Task: estimate the DFT (LDA) result for the (100) surface of Mn2Au5 in C2/m (9.0 Å film).
Answer: magnetic moment 1.23 μ_B/atom